Calculated properties

Calculations on a Cl atom (in C2H6ClSi; bonded to Si, and to Ti of the surface) of reacted SiMe2Cl2 (split into C2H6ClSi (on Si and Ti) and Cl (on Ti)) on bare C54-TiSi2(001) (coverage 0.64 per nm²) with r2SCAN ΔSCF on r2SCAN+rVV10 geometries (remark: its lab check passed, but had no case like this; the thin slab distorts; the surface is metastable, as it has a lower form; other products may be lower) yield an EB(Cl 2p3/2) (EF = 0, calibrated to one experimental line) of 200.08 eV.
Calculations on the elementary step MoH2(ads) + H(ads) → MoH(ads) + H2(ads) on tetragonal MoSi2(110) (Mo/Si termination) with rev-vdW-DF2 (remark: the saddle has no imaginary mode on a rigid slab) yield a Mo–H distance in the transition state, breaking bond of 2.30 Å, a H–H separation in the transition state for the incipient bond of 1.02 Å, a net atomic Bader charges summed over the adsorbate in the transition state of -0.58 e and a ΔZPE‡ (forward) of -0.02 eV.
With r2SCAN+rVV10, we obtain for zb-AlN:Be,Zr with Be on 25% and Zr on 25% of cation sites (stress-free, one quasi-random Al24Be12Zr12N48 cell) an effective coordination of N atoms of 3.8 and an average length of bonds to N of 1.906 Å.
Calculations on gaseous Cu(acac)(thf)⁻ (doublet, in loosely held pieces, anion of: (acetylacetonato)(tetrahydrofuran)copper) with ωB97X-D3(BJ) (remark: the ion is at best metastable) yield a minimum internuclear distance r_min(Cu–O) of 2.126 Å.
Calculations on one impact of a neutral 25 eV Ar atom on hydroxylated monoclinic HfO2(-111), with 2.3 terminal OH, 2.3 bridging OH and 2.3 H2O per nm² (incident along the normal, aimed at a point 0.1 Å from the highest Hf atom, on a line that passes 1.78 Å from O 1.0 Å below the top and 0.10 Å from Hf 2.1 Å below the top, slab at 0 K, depths below the host's highest atom, negative above it) with r2SCAN molecular dynamics (remark: the total energy wasn't well conserved; one trajectory, not a mean) yield a projectile KE after 1.2 fs of 25.03 eV, a projectile KE after 7.1 fs of 25.04 eV, a projectile KE after 13 fs of 24.83 eV, a projectile KE after 18.9 fs of 23.59 eV, a projectile KE after 26.2 fs of 13.04 eV and a projectile KE after 30.3 fs of 1.35 eV.
With r2SCAN+rVV10, we obtain for O2 adsorbed on Cu(100), with half a layer of Cl in fourfold hollows (c(2×2)) (coverage 0.99 per nm², intact) (remark: not checked against measurements) an energy of adsorption, negative when adsorption is favorable of -0.12 eV.
With RPBE on r2SCAN geometries, we obtain for Mg migration by the vacancy mechanism in NbAl3 (I4/mmm) (on Al's site, paired with a vacancy of Al) (remark: not checked against measurements; activation energies built on it missed their lab check) an Em in the (001) plane of 0.97 eV, an upper limit on the migration energy for diffusion in all three dimensions of 1.35 eV and a highest saddle-point energy for solute jumps, relative to the most stable solute–vacancy pair of 0.79 eV.
With DFT (r2SCAN), we obtain for the Sn_{Ga}-Li_{Ga} complex in beta-Ga2O3 (C2/m, No. 12) (charge -1, on the Ga site with 6 O at 1.94 to 2.07 Å, atom: Sn with 6 O at 1.97 to 2.15 Å, part of the defect) a Sn Bader charge q (ground state) of 2.55 e.
Calculations on a Si atom (bonded to 3 Si at 2.38 to 2.41 Å; 0.0 Å from the defect's centre; 0.5 Å into the Si0.75Ge0.25 from the interface) at a Si dangling bond (backed by three Si) (charge -1; 0.5 Å into the Si0.75Ge0.25 from the interface) in a stack of SiO2/Si0.75Ge0.25(001) stack with the Si0.75Ge0.25 coherently strained to silicon with HSE06 ΔSCF (remark: atoms' shifts narrowly missed their lab check; one small model of the interface; the alloy is an ordered stand-in; the frozen core made Si's shifts 12% too large in test molecules) yield a Si 2p core-level shift relative to the same atom in the defect-free structure of -1.54 eV.
With HSE06 on r2SCAN geometries, we obtain for P63mc GaN containing 2.7×10²¹ cm⁻³ of Sn_N substitutional defects (6.25% of N sites) (periodic array of neutral dopants, at the undoped r2SCAN lattice, no spin-orbit coupling) (remark: not checked against measurements; one dopant per cell can't show mixed charge states) a number of free charge carriers in the host bands per impurity atom of 0.00.
Calculations on a surface Al atom (bonded to 6 O; 1.6 Å below the adsorbate-free surface's top heavy atom) beside reacted HF (split into F (on Al) and H (on O)) on hydroxylated α-Al2O3(1-102), with 4.1 terminal OH and 4.1 bridging OH per nm² (coverage 0.82 per nm²) with HSE06 ΔSCF on r2SCAN+rVV10 geometries (remark: its lab check passed, but had no case like this; its calibration, in a metal, may not carry over; other products may be lower) yield an Al 2p3/2 core ionization energy (relative to the vacuum level of the surface with no adsorbate, calibrated using one experimental peak) of 79.16 eV.
With DFT (PBEsol), we obtain for diffusion of the pair of substitutional Mn and a vacancy on Ni sites along the Σ5 (310)[001] symmetric tilt grain boundary in CsCl-type NiAl (remark: not checked against measurements) a defect formation energy at the boundary minus that of the same defect in bulk NiAl of -0.58 eV.
With optB86b-vdW on r2SCAN geometries, we obtain for Cr_{Ru} in RuSi (Pm-3m, No. 221) (rich limits set by the pure elements or spontaneous vacancies, ignoring other compounds) (remark: not checked against measurements; may not be converged with the cell's size) a heat of solution of bulk chromium at the Ru-rich limit of 0.19 eV and a heat of solution of bulk chromium at the Si-rich limit of -0.41 eV.
Calculations on a Ti atom (in C4H12N2Ti; bonded to 2 N, and to 2 O of the surface) of the adsorbed product of the step O-H* + O-Ti(NMe2)3* → (O)2Ti(NMe2)2* + HNMe2 (earlier: Ti(NMe2)4 binds at O-H and loses NMe2 as HNMe2) on hydroxyl-covered hexagonal La2O3(0001) bearing 10.0 OH groups per square nanometer (coverage 0.83 per nm²) with PBEsol ΔSCF on r2SCAN+rVV10 geometries (remark: not checked against measurements; one of several forms of this termination; the surface is metastable, as it has a lower form; the product may have lower forms; a little less sure, as it converged slowly; less sure for a transition metal in a compound) yield a core-level Ti 2p3/2 binding-energy shift (relative to Ti bonded to 4 N in gaseous Ti(NMe2)4) of -1.00 eV.
Calculations on NbN (Fm-3m, No. 225) (under a constant hydrostatic pressure of 8 GPa, in shear on (110) along [1-10], other stresses relaxed, stress and strain counted from the hydrostatic state) with DFT (PBEsol) (remark: in r2SCAN the structure is unstable, or nearly so, even before it's strained) yield a τ_true(γ = 1.4%) of 4.65 GPa, a τ_true(γ = 3.5%) of 10.9 GPa, a τ_true(γ = 7%) of 20.1 GPa, a τ_true(γ = 10.5%) of 27.1 GPa, a τ_true(γ = 14%) of 30.8 GPa and a τ_true(γ = 17.5%) of 32.2 GPa.
With CCSD(T)//ωB97X-D3(BJ), we obtain for the gas-phase dissociative electron attachment e⁻ + Ru(allyl)(CO)2 → Ru(allyl)(CO)⁻ + CO (remark: not checked against measurements; a ground state's spin is unsure) a thermochemical reaction threshold ΔE(0 K) of 0.75 eV.
With harmonic transition-state theory on RPBE//rev-vdW-DF2, we obtain for the reaction HI* → H* + I* on Ir(111) precovered with 1.9 hfac per nm² (1.61 nm² cell, hfac: hexafluoroacetylacetonate) (remark: any barrier to entering the layer is left out; the saddle is mainly another motion than the bond's breaking) a log10 of the probability of reaction per impinging gas molecule at 300 °C, provided the layer does not block it of -3.7.
With hybrid DFT (HSE06), we obtain for a Si vacancy near the interface of SiO2 on 4H-SiC(1-100) (2.8 Å into the 4H-SiC from interface 1, at a site bonded to 4 C) (remark: one site in one model; this method missed its lab check) an effective correlation energy U for defect charge q = -2 of 0.62 eV and an effective correlation energy U for defect charge q = -3 of 0.63 eV.
Calculations on the W_{In}-Sn_{Ga} complex in InGaZnO4 (P2/m, No. 10) (with its cations ordered, on the In site with 6 O neighbours at a mean 2.19 Å, net spin 1 μB at charge +3 and 2 μB at charge +2) with hybrid DFT (HSE06) (remark: the same atoms are lower as another defect; the pair isn't bound at some charges) yield a generalised configuration coordinate offset ΔQ between the +3 and +2 charge states of 2.56 amu^½ Å and a largest shift in atomic position between the relaxed +3 and +2 charge states of 0.12 Å.
With RPBE ΔSCF on r2SCAN+rVV10 geometries, we obtain for a Br atom (in Br3Ti; bonded to Ti, and to 3 Ru of the surface) of reacted TiBr4 (split into Br3Ti (on O and Ru) and Br (on Ru)) on Ru(0001)-(2×2) with 0.25 ML of O in hcp sites (coverage 0.99 per nm²) (remark: not checked against measurements; other products may be lower) a BE(Br 3d5/2) + Φ(adsorbate-free surface) − BE(Br 3d5/2, Br bonded to Ti in TiBr4 gas) of -1.44 eV.
With ωB97M-V/SMD//B3LYP-D4, we obtain for Si-Ge bond oxidation in an aqueous medium with HO2⁻ as the oxidant (SiGe represented by a Si(GeH3)(OH)F-GeH3 cluster) (3 further explicit waters, etchant at 1 mol/L, multistep oxidation) (remark: this method missed its lab check; ωB97M-V's barriers for Ge and SiGe are far above those from measured etch rates) a Gibbs free energy barrier at 25 °C (largest rise from the reactants or any preceding minimum) of 45.9 kJ/mol and a log10 of the Eyring rate constant per bond (s⁻¹) at 25 °C and 1 M etchant of 4.7.
With TASK on r2SCAN+rVV10 geometries, we obtain for a shorted capacitor of polar (Pca21) Hf0.5Zr0.5O2 (001) on Ti-ended TiN(111) and under Mo(110) (8 cation planes thick, ordered alloy, rock-salt TiN and bcc Mo strained to fit the film, abrupt single-domain model, polarization counted from cubic fluorite, polarized toward the top interface) (remark: not checked against measurements) an internal electric field along the film normal (positive along the polarization) of 3.8 MV/cm.
Calculations on a metal with a share of the trapped electrons at an O vacancy (charge 0) in a-In–Ga–Zn–O with cation ratio In:Ga:Zn = 1:1:4 with HSE06 ΔSCF on r2SCAN geometries (remark: not checked against measurements; a learned potential made the glass; some sites may ionize in a larger cell) yield an In 3d BE shift vs. the defect-free film's In mean (average of 8 In sites) of -0.46 eV, an In 3d binding energy minus its mean value in the defect-free film (minimum over 8 In sites) of -0.99 eV, a highest In 3d core-level shift among 8 In sites, relative to the mean In 3d binding energy of the defect-free film of 0.21 eV and a 1σ of the In 3d CLS (N = 8 sites with In as that atom) of 0.34 eV.
Calculations on one P atom captured by the Ni monovacancy in Ni2Al3 (P-3m1, No. 164) (P next to 8 Al and 3 Ni, including the vacancy's formation, P taken from PH3 with release of H2, removed Ni referred to the pure element) with PBEsol on rescaled r2SCAN geometries (remark: not checked against measurements) yield a dissolution energy neglecting zero-point vibrations of 1.81 eV and a dissolution energy with r2SCAN zero-point correction of 1.61 eV.
Calculations on the H-decorated V_O near the interface between the (100) face of orthorhombic Hf0.5Zr0.5O2 and amorphous SiO2 (1.8 Å into the orthorhombic Hf0.5Zr0.5O2 from interface 2) with hybrid DFT (HSE06) (remark: one site in one model; shallow levels aren't counted; the passivant doesn't stay bonded at the defect; its depth differs with its charge) yield a stable charge q for EF at the VBM of orthorhombic Hf0.5Zr0.5O2 of 3 e and an equilibrium defect charge state for EF at the orthorhombic Hf0.5Zr0.5O2 CBM of -1 e.
With r2SCAN+rVV10 on r2SCAN geometries, we obtain for iridium interstitial in amorphous ZrO2 (mean over cells' lowest sites) (remark: not checked against measurements; a learned potential made the glass) a (+3/+1) level relative to the valence band maximum of 2.01 eV and a (+1/−1) level relative to the valence band maximum of 2.71 eV.
With HISS, we obtain for Hf on Si's site near the interface of Hf0.5Zr0.5O2/SiO2 on Si(001) (2.5 Å into the amorphous SiO2 from interface 2, the first interface of SiO2 with Hf0.5Zr0.5O2, at a site bonded to 4 O, Fermi level at the VBM of Si, against hcp Hf and Si) (remark: one site in one model; not converged with the cell's size; a hybrid's energy for a metal is a doubtful reference; not checked against measurements) a formation energy of the 0 charge state of -0.77 eV.
With PW6B95-D3(BJ)//ωB97X-D3(BJ), we obtain for the exchange reaction TaHBr4(g) + SiH4(g) → TaH2Br3(g) + SiH3Br(g) (remark: not checked against measurements) an enthalpic barrier at 298 K from infinitely separated reactants along the singlet reaction path of 75.9 kJ/mol.
Calculations on a lone Pt ad-atom directly on TaC(100), with no layer in between with transition-state theory on rev-vdW-DF2 with r2SCAN+rVV10's prefactor (remark: the same calculation in r2SCAN+rVV10 missed its lab check on barriers) yield a per-path rate constant for hopping in the lowest-barrier direction at 25 °C of 570000 s⁻¹, a per-path rate constant for hopping in the lowest-barrier direction at 100 °C of 1e+07 s⁻¹, a per-path rate constant for hopping in the lowest-barrier direction at 250 °C of 2.9e+08 s⁻¹ and a per-path rate constant for hopping in the lowest-barrier direction at 400 °C of 1.8e+09 s⁻¹.
Calculations on an O atom (bonded to 2 In and 1 Ga; to 3 In and 1 Ga without the defect; 2.70 Å from the defect) at an O vacancy (charge +2; the missing O was bonded to 1 In and 2 Ga; nearest metals Ga at 2.1 Å, Ga at 2.2 Å, In at 2.3 Å, Ga at 3.2 Å and In at 3.5 Å) in amorphous In-Ga oxide (In:Ga = 2:1) with DFT (r2SCAN) (remark: not checked against measurements; a learned potential made the glass; without the cell's charged background, about 0.2 eV higher per unit of positive charge; with the core hole its sign may differ) yield an initial-state O 1s core-level binding energy shift relative to the O average in the defect-free film of 0.19 eV and an initial-state ΔBE(O 1s) vs. the same atom without the defect of 0.29 eV.
Calculations on an O atom (bonded to 1 Ga and 2 Zn; 3.95 Å from the defect) at two interstitial H from a split H2 (charge 0; as one H on metal and a hydroxyl; the metals nearest to either H are Zn at 1.7 Å, Zn at 2.0 Å, In at 2.5 Å, In at 2.6 Å and In at 2.6 Å) in a-In–Ga–Zn–O with cation ratio In:Ga:Zn = 5:1:3 with DFT (r2SCAN) (remark: such values missed their lab check; a learned potential made the glass) yield an electric quadrupole coupling constant C_Q of the O-17 nucleus of 3.10 MHz and a quadrupole asymmetry parameter η of 0.70.
With RPBE ΔSCF on r2SCAN+rVV10 geometries, we obtain for a surface Ta atom (bonded to 3 N, and to O and Mo of the adsorbate; level with the adsorbate-free surface's top heavy atom; one of 2 alike) beside reacted MoO2Cl2 (split into ClMo (on Ta), 2 × O (on Ta) and Cl (on Ta)) on bare θ-TaN(0001), ending in Ta (coverage 1.12 per nm²) (remark: its lab check passed, but had no case like this; the surface is metastable, as it has a lower form; its calibration, in a metal, may not carry over; other products may be lower) an EB(Ta 4f7/2) (EF = 0, calibrated to one experimental line) of 22.65 eV.